Computed values

r2SCAN predicts that Sr₆N₃Br₂F (P3̄m1) has a m* of holes parallel to the (001) plane of 11 m₀. r2SCAN gives Rb₃DyTm₂O₆ (C2/m) an a-axis hole effective mass of 1.9 m₀, an effective mass of holes in the b direction of 2.0 m₀ and a hole effective mass perpendicular to the ab plane of 3.4 m₀. r2SCAN gives YRhF₇ (P2₁/c) an effective mass of holes in the b direction of 12 m₀ and a hole effective mass at 11° from the normal to the ab plane of 23 m₀. r²SCAN+rVV10 predicts that RbPbLaBr₆ (P3̄1c) has a m* of holes parallel to the (001) plane of 12 m₀ and a hole eff. mass (c direction) of 10 m₀. r2SCAN gives CsBiPdF₆ (Cm) a hole eff. mass (c direction) of 2.0 m₀, an effective mass of holes in the b direction of 4.7 m₀ and an effective mass of holes normal to the (100) plane of 8.0 m₀. r2SCAN predicts that KSrBP2O8 (Cc) has an effective mass of holes in the b direction of 18 m₀, a hole mass 16° off [101] of 19 m₀ and a hole mass 5° off [101̄] of 45 m₀. r2SCAN predicts that K₂PtF₆ (P3̄m1) has a m* of holes parallel to the (001) plane of 9.3 m₀ and a hole eff. mass (c direction) of 6.4 m₀. r²SCAN+rVV10 gives AgCuGa₂Te₂Se₂ (C2) a mh at 8° to [100] of 0.54 m₀, an effective mass of holes in the b direction of 0.60 m₀ and a hole effective mass at 8° from the normal to the ab plane of 1.0 m₀. r²SCAN+rVV10 gives SrGdAuTe₃ (Cmcm) an a-axis hole effective mass of 0.19 m₀, a hole eff. mass (c direction) of 0.89 m₀ and an effective mass of holes in the b direction of 1.2 m₀. r²SCAN+rVV10 predicts that RbSnBrF₂ (P2₁/m) has an a-axis hole effective mass of 0.49 m₀ and an effective mass of holes in the b direction of 5.9 m₀. r2SCAN predicts that CeCoH6 (R-3m) has a m* of holes parallel to the (001) plane of 37 m₀ and a hole eff. mass (c direction) of 27 m₀. r²SCAN+rVV10 predicts that Sr₅Mo₂P₇ (P1̄) has a hole mass 24° off [111] of 1.8 m₀, a hole mass mh at 13° off the b-axis of 2.8 m₀ and a hole mass 19° off [11̄1̄] of 3.5 m₀. r2SCAN predicts that RaSr₂In₆O₁₂ (P6̄) has a m* of holes parallel to the (001) plane of 5.9 m₀ and a hole eff. mass (c direction) of 5.3 m₀. r2SCAN predicts that Y₅O₄F₇ (C2) has an effective mass of holes in the b direction of 0.75 m₀ and a hole eff. mass (c direction) of 17 m₀. r2SCAN predicts that MgTiF₆ (R3̄) has a m* of holes parallel to the (001) plane of 7.7 m₀ and a hole eff. mass (c direction) of 6.2 m₀. r²SCAN+rVV10 predicts that Ba5TeS4 (C2/m) has an effective mass of holes in the b direction of 0.42 m₀, a mh at 7° to [100] of 2.4 m₀ and a hole effective mass at 7° from the normal to the ab plane of 9.1 m₀.